Relaxed structures from a DFT study of these cases:
- triisobutylaluminium adsorbed on a full inhibitor layer of (dimethylamino)trimethylsilane (bound by SiMe3(NMe2) → SiC5H14N* + ½ H2; 2.0 per nm²) on bare W(110)
- the reaction Al(iBu)3 → Al(iBu)2* + iBu* (Al(iBu)3 = triisobutylaluminium) at a full inhibitor layer of (dimethylamino)trimethylsilane (bound by SiMe3(NMe2) → SiC5H14N* + ½ H2; 2.0 per nm²) on bare W(110)
- the reaction Al(iBu)3 → C12H26Al* + H* (by C-H scission; Al(iBu)3 = triisobutylaluminium) at a full inhibitor layer of (dimethylamino)trimethylsilane (bound by SiMe3(NMe2) → SiC5H14N* + ½ H2; 2.0 per nm²) on bare W(110)
- the reaction [C5H14NSi]* + Al(iBu)3 → iBu* + [C5H14NSi]Al(iBu)2* (Al(iBu)3 = triisobutylaluminium) at a full inhibitor layer of (dimethylamino)trimethylsilane (bound by SiMe3(NMe2) → SiC5H14N* + ½ H2; 2.0 per nm²) on bare W(110)
- triisobutylaluminium adsorbed on a full inhibitor layer of (dimethylamino)trimethylsilane (bound by SiMe3(NMe2) → SiC5H14N* + ½ H2; 2.0 per nm²), less one molecule per cell, on bare W(110)
- the reaction Al(iBu)3 → Al(iBu)2* + iBu* (Al(iBu)3 = triisobutylaluminium) at a full inhibitor layer of (dimethylamino)trimethylsilane (bound by SiMe3(NMe2) → SiC5H14N* + ½ H2; 2.0 per nm²), less one molecule per cell, on bare W(110)

They can include metastable forms and reference structures, such as a clean host or a free molecule. Learned potentials proposed many of the starting structures, and made any amorphous part.

A slab (C15H42N3Si3W84), relaxed in r2SCAN+rVV10 with the first 42 atoms held:
147
Lattice="12.9382 0 0 -5.9863 11.47 0 0 0 25" pbc="T T F"
W 3.862 0.273 6
W 11.586 0.819 6
W 6.373 1.365 6
W 1.159 1.912 6
W 8.883 2.458 6
W 3.669 3.004 6
W -1.545 3.55 6
W 6.179 4.096 6
W 0.965 4.643 6
W 8.69 5.189 6
W 3.476 5.735 6
W -1.738 6.281 6
W 5.986 6.827 6
W 0.772 7.374 6
W 8.497 7.92 6
W 3.283 8.466 6
W -1.931 9.012 6
W 5.793 9.558 6
W 0.579 10.104 6
W -4.635 10.651 6
W 3.09 11.197 6
W 0 0 8.235
W 7.724 0.546 8.235
W 2.51 1.092 8.235
W 10.235 1.639 8.235
W 5.021 2.185 8.235
W -0.193 2.731 8.235
W 7.531 3.277 8.235
W 2.317 3.823 8.235
W 10.042 4.37 8.235
W 4.828 4.916 8.235
W -0.386 5.462 8.235
W 7.338 6.008 8.235
W 2.124 6.554 8.235
W -3.09 7.101 8.235
W 4.635 7.647 8.235
W -0.579 8.193 8.235
W 7.145 8.739 8.235
W 1.931 9.285 8.235
W -3.283 9.832 8.235
W 4.441 10.378 8.235
W -0.772 10.924 8.235
W 5.806 9.547 10.444
W 3.865 0.269 10.477
W 11.583 0.821 10.467
W 6.367 1.377 10.465
W 1.168 1.917 10.476
W 8.882 2.459 10.487
W 3.671 2.984 10.465
W -1.54 3.554 10.467
W 6.186 4.115 10.472
W 0.956 4.642 10.469
W 8.686 5.183 10.49
W 3.475 5.727 10.459
W -1.744 6.268 10.481
W 5.984 6.831 10.469
W 0.773 7.386 10.483
W 8.491 7.907 10.477
W 3.281 8.472 10.477
W -1.932 9.017 10.469
W 0.582 10.11 10.49
W -4.622 10.669 10.478
W 3.071 11.185 10.472
W 0.024 0.029 12.609
W 10.265 1.647 12.614
W 5.055 2.176 12.599
W 2.303 3.869 12.61
W 4.793 4.925 12.604
W 2.134 6.586 12.615
W -3.103 7.083 12.621
W 4.602 7.67 12.603
W -0.588 8.181 12.626
W 7.135 8.77 12.605
W -3.274 9.825 12.619
W 4.44 10.358 12.615
W -0.75 10.917 12.627
W 7.76 0.505 12.669
W -0.196 2.706 12.66
W 7.55 3.258 12.663
W 9.987 4.377 12.732
W -0.397 5.456 12.658
W 7.309 6.059 12.742
W 2.5 1.096 12.775
W 1.89 9.229 12.816
C 9.394 0.265 14.311
C 0.715 3.716 14.435
H 1.788 4.146 14.542
H 4.213 10.897 14.504
C 8.931 3.769 14.646
H 7.887 3.296 14.705
H 9.947 1.119 14.78
H 0.166 4.554 14.925
N 7.201 6.091 15.147
N 2.452 1.391 15.167
H 4.542 1.697 15.169
H 9.515 3.011 15.185
H 5.101 5.852 15.151
H -2.696 7.196 15.235
N 1.97 9.294 15.21
H 6.235 7.961 15.309
H 8.003 8.05 15.319
H 12.315 0.33 15.351
H 3.602 3.176 15.357
H 6.006 4.345 15.385
H 2.816 7.372 15.404
H 3.996 8.687 15.416
H -0.148 9.42 15.408
H 5.88 0.203 15.52
H 0.525 7.796 15.543
H -4.334 10.918 15.486
C 3.651 2.126 15.642
C 5.981 5.406 15.639
H -2.573 11.023 15.555
Si 0.945 2.302 15.659
C 7.147 7.474 15.674
Si 2.3 11.03 15.659
C 2.485 0.062 15.831
Si 8.686 5.238 15.754
C 3.007 8.388 15.767
C 0.686 8.844 15.81
C -2.864 6.458 16.028
C -0.428 1.112 16.09
H 6.881 1.513 16.113
H -1.925 5.903 16.125
C 6.722 0.432 16.171
H 11.589 1.691 16.203
H 3.759 2.038 16.731
H 5.875 5.524 16.725
H 7.13 7.477 16.774
H 2.447 0.17 16.925
H 2.982 8.392 16.864
H 0.713 8.936 16.905
H -3.04 7.001 16.964
H -0.211 0.644 17.056
H 4.349 10.624 17.075
H 6.469 0.172 17.204
H 2.036 3.946 17.232
C 3.349 11.036 17.222
C 1.308 3.137 17.312
H 9.451 0.606 17.545
H 7.576 3.787 17.494
C 8.317 4.59 17.488
H 0.374 3.573 17.68
H 9.244 4.181 17.903
H 2.87 10.497 18.044
H 1.657 2.436 18.076
H 7.978 5.371 18.175

A slab (AlC22H55N2Si2W84), relaxed in r2SCAN+rVV10 with the first 42 atoms held:
166
Lattice="12.9382 0 0 -5.9863 11.47 0 0 0 27.5" pbc="T T F"
W 3.862 0.273 6
W 11.586 0.819 6
W 6.373 1.365 6
W 1.159 1.912 6
W 8.883 2.458 6
W 3.669 3.004 6
W -1.545 3.55 6
W 6.179 4.096 6
W 0.965 4.643 6
W 8.69 5.189 6
W 3.476 5.735 6
W -1.738 6.281 6
W 5.986 6.827 6
W 0.772 7.374 6
W 8.497 7.92 6
W 3.283 8.466 6
W -1.931 9.012 6
W 5.793 9.558 6
W 0.579 10.104 6
W -4.635 10.651 6
W 3.09 11.197 6
W 0 0 8.235
W 7.724 0.546 8.235
W 2.51 1.092 8.235
W 10.235 1.639 8.235
W 5.021 2.185 8.235
W -0.193 2.731 8.235
W 7.531 3.277 8.235
W 2.317 3.823 8.235
W 10.042 4.37 8.235
W 4.828 4.916 8.235
W -0.386 5.462 8.235
W 7.338 6.008 8.235
W 2.124 6.554 8.235
W -3.09 7.101 8.235
W 4.635 7.647 8.235
W -0.579 8.193 8.235
W 7.145 8.739 8.235
W 1.931 9.285 8.235
W -3.283 9.832 8.235
W 4.441 10.378 8.235
W -0.772 10.924 8.235
W 5.803 9.553 10.449
W 3.863 0.27 10.463
W 11.583 0.822 10.496
W 6.373 1.381 10.467
W 1.151 1.908 10.476
W 8.891 2.472 10.477
W 3.662 2.989 10.478
W -1.543 3.538 10.481
W 6.179 4.117 10.474
W 0.958 4.63 10.479
W 8.687 5.183 10.485
W 3.474 5.736 10.457
W -1.741 6.261 10.47
W 5.982 6.833 10.468
W 0.78 7.388 10.48
W 8.493 7.905 10.474
W 3.287 8.476 10.477
W -1.933 9.009 10.457
W 0.577 10.104 10.462
W -4.621 10.663 10.479
W 3.08 11.187 10.48
W 0.056 0.007 12.636
W 7.676 0.542 12.596
W 5.041 2.212 12.607
W 2.32 3.835 12.609
W 4.809 4.921 12.612
W -0.399 5.464 12.609
W 2.128 6.55 12.608
W -3.089 7.071 12.619
W 4.614 7.669 12.59
W -0.568 8.191 12.599
W 7.128 8.765 12.601
W -3.269 9.807 12.62
W -0.777 10.92 12.589
W 10.26 1.58 12.656
W 7.553 3.268 12.657
W 10.004 4.37 12.703
W 7.301 6.051 12.737
W 4.433 10.382 12.693
W 2.542 1.091 12.781
W -0.188 2.728 12.769
W 1.93 9.291 12.779
C 8.97 3.792 14.624
H 7.922 3.341 14.703
H -0.911 3.449 14.74
C 4.324 11.427 14.663
H 10.128 1.071 14.762
H 3.814 2.065 14.937
H -3.489 10.041 14.914
H 7.066 1.018 15.01
Al 0.868 1.318 14.954
H -2.977 7.408 14.982
H 4.817 0.042 15.089
C 3.098 1.242 15.101
N 7.197 6.085 15.126
N 2.079 9.228 15.113
H 9.548 3.035 15.175
H 0.396 5.153 15.244
H 5.109 5.746 15.159
H 2.401 7.135 15.176
H 5.276 11.291 15.189
H 3.88 8.113 15.279
H 7.887 8.096 15.262
C -0.096 3.084 15.416
H 2.595 4.101 15.372
H 6.082 4.287 15.41
H 6.134 7.895 15.361
H 0.278 8.172 15.412
H -1.92 9.384 15.449
H 0.112 9.938 15.41
C 6.017 5.35 15.643
C 2.836 8.051 15.599
C 3.904 0.069 15.715
Si 8.737 5.303 15.688
H -1.891 6.211 15.666
C 7.093 7.463 15.663
C 0.738 9.114 15.736
C -2.681 10.13 15.669
Si 2.892 10.781 15.677
C -2.891 6.631 15.762
C 7.597 0.646 15.898
H 2.548 1.709 15.954
C 0.528 4.371 16.015
H 7.042 10.547 16.015
H -0.713 2.573 16.173
H 8.122 1.501 16.336
C 2.026 4.315 16.288
C -5.465 11.462 16.447
H 6.841 0.323 16.613
H -3.155 9.842 16.61
H 2.385 5.275 16.671
H 5.917 5.485 16.727
H -2.957 7.164 16.718
H 2.791 7.98 16.692
H 7.151 7.466 16.762
H 0.809 9.11 16.833
H -4.465 11.158 16.758
H 2.276 3.553 17.032
C 4.329 0.4 17.146
H -1.291 4.788 17.142
H 4.857 1.355 17.195
C -0.209 4.84 17.271
C 3.433 10.392 17.431
H 11.71 0.687 17.516
H 7.742 3.933 17.542
C 8.483 4.731 17.464
H 0.053 5.876 17.514
H 4.272 9.699 17.482
H -1.012 11.093 17.567
C 12.724 0.333 17.746
H 3.445 0.47 17.787
H 9.429 4.334 17.845
H 0.69 2.305 17.91
H 3.746 11.317 17.92
H 2.615 9.974 18.023
H 0.047 4.226 18.137
H 8.184 5.542 18.134
H 6.215 9.713 18.103
C 0.512 1.425 18.525
C 6.633 10.565 18.641
H 1.485 1.058 18.865
H -5.304 10.276 18.977
H -0.05 1.737 19.409
H 6.019 10.744 19.529

A slab (AlC22H55N2Si2W84), relaxed in r2SCAN+rVV10 with the first 42 atoms held:
166
Lattice="12.9382 0 0 -5.9863 11.47 0 0 0 27.5" pbc="T T F"
W 3.862 0.273 6
W 11.586 0.819 6
W 6.373 1.365 6
W 1.159 1.912 6
W 8.883 2.458 6
W 3.669 3.004 6
W -1.545 3.55 6
W 6.179 4.096 6
W 0.965 4.643 6
W 8.69 5.189 6
W 3.476 5.735 6
W -1.738 6.281 6
W 5.986 6.827 6
W 0.772 7.374 6
W 8.497 7.92 6
W 3.283 8.466 6
W -1.931 9.012 6
W 5.793 9.558 6
W 0.579 10.104 6
W -4.635 10.651 6
W 3.09 11.197 6
W 0 0 8.235
W 7.724 0.546 8.235
W 2.51 1.092 8.235
W 10.235 1.639 8.235
W 5.021 2.185 8.235
W -0.193 2.731 8.235
W 7.531 3.277 8.235
W 2.317 3.823 8.235
W 10.042 4.37 8.235
W 4.828 4.916 8.235
W -0.386 5.462 8.235
W 7.338 6.008 8.235
W 2.124 6.554 8.235
W -3.09 7.101 8.235
W 4.635 7.647 8.235
W -0.579 8.193 8.235
W 7.145 8.739 8.235
W 1.931 9.285 8.235
W -3.283 9.832 8.235
W 4.441 10.378 8.235
W -0.772 10.924 8.235
W 5.798 9.561 10.45
W 3.871 0.272 10.462
W 11.591 0.837 10.49
W 6.369 1.383 10.464
W 1.172 1.921 10.491
W 8.889 2.461 10.495
W 3.671 3.001 10.47
W -1.538 3.555 10.469
W 6.191 4.111 10.472
W 0.949 4.62 10.504
W 8.691 5.184 10.483
W 3.463 5.721 10.47
W -1.747 6.265 10.472
W 5.975 6.833 10.455
W 0.775 7.375 10.486
W 8.487 7.908 10.466
W 3.277 8.468 10.473
W -1.934 9.009 10.459
W 0.582 10.109 10.484
W -4.633 10.653 10.451
W 3.074 11.186 10.474
W 0.014 0 12.618
W 2.544 1.078 12.611
W 10.232 1.631 12.62
W 5.076 2.17 12.604
W 4.837 4.927 12.589
W 2.098 6.537 12.619
W -3.085 7.081 12.622
W 4.579 7.673 12.583
W -0.594 8.175 12.607
W 7.131 8.772 12.595
W -3.27 9.814 12.58
W 4.395 10.352 12.624
W -0.751 10.918 12.615
W 7.749 0.514 12.677
W 7.551 3.27 12.676
W 10.003 4.366 12.734
W -0.398 5.416 12.679
W 7.3 6.084 12.691
W -0.174 2.696 12.844
W 2.369 3.778 12.754
W 1.867 9.239 12.794
C 9.341 0.242 14.374
H 3.574 3.979 14.597
H 4.136 10.862 14.554
H 6.599 11.338 14.623
H 7.841 3.485 14.749
C 8.89 3.936 14.677
H -3.008 7.582 14.847
H 9.859 1.1 14.867
H 2.199 0.573 14.963
Al 0.769 4.268 14.956
N 7.187 6.364 15.024
H 7.982 8.342 15.028
C -0.211 2.037 15.094
H 5.084 6.219 15.057
H 6.207 8.227 15.114
N 1.76 9.285 15.145
H 5.816 0.554 15.339
H 9.463 3.211 15.274
H 5.941 4.694 15.32
H 2.44 7.301 15.341
H 0.132 7.948 15.265
H -0.337 9.655 15.295
C 0.052 0.55 15.433
H 11.709 2.282 15.415
C 2.779 4.016 15.394
C 5.954 5.755 15.546
C 7.15 7.776 15.457
H 3.713 8.522 15.488
H -1.945 6.411 15.616
C 0.405 8.939 15.647
Si 2.139 11.001 15.642
C 1.496 0.169 15.703
Si 8.663 5.511 15.653
C -2.947 6.828 15.661
H -4.367 10.553 15.676
H 2.932 5.022 15.816
C 2.68 8.289 15.751
H 3.155 1.983 15.898
H 0.406 2.536 15.876
H 5.344 3.024 15.964
C 6.611 0.514 16.084
H 6.951 1.543 16.234
H 0.101 6.222 16.348
C 3.224 2.942 16.411
H 11.12 0.38 16.523
C 12.162 0.093 16.633
H 5.867 5.902 16.629
H -3.045 7.424 16.576
H 7.189 7.864 16.553
H 1.806 0.53 16.687
C 0.182 5.175 16.667
H 0.395 8.903 16.746
C 4.681 3.102 16.827
H 2.563 8.257 16.84
H 6.226 10.475 16.754
H -1.914 4.796 16.904
H 6.209 0.158 17.038
H 4.839 4.066 17.317
H 1.077 5.168 17.305
C 2.953 10.844 17.336
C 8.276 5.046 17.438
H 3.878 10.272 17.364
H 4.966 2.318 17.532
H 1.34 2.722 17.525
H 7.453 4.329 17.486
H 12.543 0.551 17.55
C -1.037 4.882 17.553
H 9.145 0.369 17.742
H -0.854 2.714 17.703
C 2.402 2.88 17.694
H 9.144 4.572 17.9
H -1.343 6.994 18.015
H 2.241 10.366 18.017
H 8.011 5.909 18.056
H 2.764 2.066 18.329
C -0.957 3.584 18.349
H 2.507 3.807 18.265
C -1.266 6.036 18.532
H 11.074 3.447 18.946
H -0.111 3.6 19.042
H -2.171 5.894 19.131
H -0.418 6.103 19.222

A slab (C10H28N2Si2W84), relaxed in r2SCAN+rVV10 with the first 42 atoms held:
126
Lattice="12.9382 0 0 -5.9863 11.47 0 0 0 25" pbc="T T F"
W 3.862 0.273 6
W 11.586 0.819 6
W 6.373 1.365 6
W 1.159 1.912 6
W 8.883 2.458 6
W 3.669 3.004 6
W -1.545 3.55 6
W 6.179 4.096 6
W 0.965 4.643 6
W 8.69 5.189 6
W 3.476 5.735 6
W -1.738 6.281 6
W 5.986 6.827 6
W 0.772 7.374 6
W 8.497 7.92 6
W 3.283 8.466 6
W -1.931 9.012 6
W 5.793 9.558 6
W 0.579 10.104 6
W -4.635 10.651 6
W 3.09 11.197 6
W 0 0 8.235
W 7.724 0.546 8.235
W 2.51 1.092 8.235
W 10.235 1.639 8.235
W 5.021 2.185 8.235
W -0.193 2.731 8.235
W 7.531 3.277 8.235
W 2.317 3.823 8.235
W 10.042 4.37 8.235
W 4.828 4.916 8.235
W -0.386 5.462 8.235
W 7.338 6.008 8.235
W 2.124 6.554 8.235
W -3.09 7.101 8.235
W 4.635 7.647 8.235
W -0.579 8.193 8.235
W 7.145 8.739 8.235
W 1.931 9.285 8.235
W -3.283 9.832 8.235
W 4.441 10.378 8.235
W -0.772 10.924 8.235
W -4.617 10.645 10.443
W 3.864 0.274 10.474
W 11.577 0.809 10.483
W 6.372 1.368 10.467
W 1.157 1.904 10.484
W 8.876 2.47 10.453
W 3.67 2.998 10.472
W -1.547 3.542 10.478
W 6.17 4.118 10.474
W 0.96 4.638 10.472
W 8.682 5.187 10.479
W 3.471 5.733 10.476
W -1.741 6.272 10.463
W 5.981 6.834 10.473
W 0.785 7.384 10.482
W 8.485 7.904 10.478
W 3.293 8.484 10.491
W -1.928 9.013 10.463
W 5.806 9.57 10.469
W 0.582 10.105 10.472
W 3.084 11.195 10.493
W 7.696 0.505 12.629
W 2.502 1.097 12.649
W 5.027 2.181 12.64
W -0.17 2.778 12.649
W 7.543 3.226 12.611
W 2.319 3.799 12.643
W 4.835 4.906 12.615
W -0.399 5.449 12.627
W 2.136 6.526 12.62
W -3.083 7.085 12.613
W 4.644 7.648 12.616
W -0.609 8.18 12.599
W 7.129 8.743 12.606
W -3.296 9.83 12.606
W -0.784 10.919 12.615
W 12.927 0.007 12.659
W 10.225 1.653 12.666
W 10.034 4.386 12.68
W 7.357 6.027 12.769
W 1.919 9.268 12.806
W 4.403 10.383 12.796
C 11.337 0.429 14.153
H 12.487 0.411 14.467
C 9.062 3.462 14.473
H 7.984 3.064 14.581
H 9.6 2.63 14.964
N 1.767 8.943 15.046
H 2.937 7.169 15.092
Si 3.243 10.079 15.106
H 11.004 0.68 15.162
N 7.437 5.878 15.151
H 5.328 5.854 15.255
H -2.377 6.75 15.348
H 1.182 6.931 15.272
H 7.824 0.716 15.45
H 6.072 4.253 15.373
H 8.451 7.734 15.419
H 6.688 7.835 15.422
H -0.293 8.737 15.441
H 0.278 10.412 15.408
C 2.026 7.58 15.541
Si 8.879 4.881 15.694
C 6.173 5.295 15.676
C 0.536 9.401 15.717
C 7.542 7.236 15.751
C 8.556 0.131 16.02
H -1.699 5.325 16.104
C -2.588 5.964 16.077
H 4.684 8.281 16.134
H 9.366 0.809 16.301
C 4.387 9.297 16.395
H 5.299 9.895 16.463
H 2.144 7.568 16.632
H 6.131 5.368 16.769
H 7.527 7.178 16.849
H 0.659 9.366 16.808
H 2.087 11.291 16.952
H -2.716 6.417 17.065
H 7.65 3.341 17.262
C 8.44 4.09 17.343
H 3.915 9.276 17.383
H 9.334 3.584 17.719
H 8.145 4.823 18.099

A slab (AlC22H55N2Si2W84), relaxed in r2SCAN+rVV10 with the first 42 atoms held:
166
Lattice="12.9382 0 0 -5.9863 11.47 0 0 0 27.5" pbc="T T F"
W 3.862 0.273 6
W 11.586 0.819 6
W 6.373 1.365 6
W 1.159 1.912 6
W 8.883 2.458 6
W 3.669 3.004 6
W -1.545 3.55 6
W 6.179 4.096 6
W 0.965 4.643 6
W 8.69 5.189 6
W 3.476 5.735 6
W -1.738 6.281 6
W 5.986 6.827 6
W 0.772 7.374 6
W 8.497 7.92 6
W 3.283 8.466 6
W -1.931 9.012 6
W 5.793 9.558 6
W 0.579 10.104 6
W -4.635 10.651 6
W 3.09 11.197 6
W 0 0 8.235
W 7.724 0.546 8.235
W 2.51 1.092 8.235
W 10.235 1.639 8.235
W 5.021 2.185 8.235
W -0.193 2.731 8.235
W 7.531 3.277 8.235
W 2.317 3.823 8.235
W 10.042 4.37 8.235
W 4.828 4.916 8.235
W -0.386 5.462 8.235
W 7.338 6.008 8.235
W 2.124 6.554 8.235
W -3.09 7.101 8.235
W 4.635 7.647 8.235
W -0.579 8.193 8.235
W 7.145 8.739 8.235
W 1.931 9.285 8.235
W -3.283 9.832 8.235
W 4.441 10.378 8.235
W -0.772 10.924 8.235
W 3.87 0.279 10.473
W 11.583 0.825 10.497
W 6.375 1.377 10.469
W 1.141 1.909 10.473
W 8.885 2.469 10.476
W 3.658 2.99 10.485
W -1.551 3.542 10.47
W 6.174 4.102 10.49
W 0.959 4.637 10.472
W 8.682 5.182 10.487
W 3.475 5.731 10.454
W -1.745 6.266 10.466
W 5.986 6.83 10.467
W 0.781 7.388 10.478
W 8.495 7.906 10.478
W 3.288 8.474 10.466
W -1.93 9.013 10.456
W 5.81 9.56 10.455
W 0.581 10.104 10.462
W -4.623 10.665 10.485
W 3.083 11.186 10.472
W 7.702 0.539 12.594
W 2.31 3.845 12.612
W 4.811 4.917 12.612
W -0.413 5.489 12.599
W 2.128 6.551 12.603
W -3.089 7.08 12.623
W 4.636 7.662 12.577
W -0.571 8.186 12.603
W 7.148 8.765 12.609
W -3.273 9.803 12.629
W -0.758 10.892 12.591
W 0.073 0.018 12.695
W 2.57 1.085 12.742
W 10.262 1.584 12.651
W 5.008 2.212 12.701
W -0.208 2.759 12.741
W 7.541 3.239 12.677
W 9.993 4.374 12.684
W 7.304 6.039 12.744
W 4.447 10.366 12.663
W 1.957 9.301 12.76
H 4.717 2.039 14.648
C 8.989 3.766 14.614
C 4.536 11.369 14.611
C 3.756 1.374 14.7
H 7.95 3.291 14.71
H -1.039 3.832 14.706
H 10.211 0.974 14.765
Al 0.83 1.581 14.878
H 2.174 6.979 14.942
H -3.378 10.332 14.913
H -0.774 11.315 14.877
H -2.902 7.361 15.035
H 9.582 3.01 15.15
H 2.575 4.202 15.083
N 7.219 6.054 15.138
H 3.807 7.71 15.077
N 2.184 9.093 15.08
H 5.53 11.298 15.087
H 5.133 5.702 15.16
C -0.206 3.366 15.261
H 0.427 5.405 15.309
H 6.166 7.87 15.346
H 7.92 8.06 15.285
H 3.256 2.031 15.423
H 6.112 4.254 15.433
C 2.771 7.782 15.415
H 0.284 8.253 15.434
C 4.314 0.147 15.471
H 7.481 0.796 15.53
H -1.936 9.459 15.506
H 0.346 10.02 15.558
C -2.537 10.359 15.631
C 6.04 5.318 15.655
Si 8.757 5.264 15.696
C 7.115 7.433 15.672
Si 3.259 10.484 15.685
H -1.869 6.151 15.77
C -2.867 6.587 15.82
C 0.879 9.107 15.784
C 0.58 4.517 15.947
H -0.75 2.793 16.022
C 2.091 4.345 16.065
C 8.11 0.355 16.312
H 2.55 5.237 16.5
H 2.737 7.595 16.496
H -3.007 10.303 16.617
H 8.744 1.155 16.707
H 2.362 3.503 16.704
H 5.933 5.465 16.738
H 2.041 0.448 16.806
C 4.823 0.592 16.844
C 1.122 1.028 16.783
H 5.545 1.406 16.758
H -2.97 7.115 16.776
H 7.147 7.434 16.773
H 1.018 9.015 16.872
H 4.881 9 16.918
H 6.635 10.896 16.97
H 7.464 0.016 17.121
H 11.203 1.423 17.137
C 4.102 9.719 17.178
C 0.014 4.826 17.335
H -1.075 4.893 17.325
H 3.979 0.948 17.44
H 1.347 1.94 17.353
H -0.697 11.239 17.393
H 7.774 3.843 17.52
C 8.502 4.656 17.46
C 0.064 0.252 17.585
H 0.41 5.771 17.72
H 9.455 4.264 17.83
H 3.38 9.214 17.825
H 4.565 10.508 17.766
C 11.828 1.145 17.99
H 0.29 4.04 18.043
H 8.192 5.447 18.149
H -0.74 2.067 18.446
H -4.473 10.444 18.589
H 11.184 0.66 18.727
C -5.305 11.105 18.841
H 6.898 10.524 19.407
H 1.069 0.419 19.5
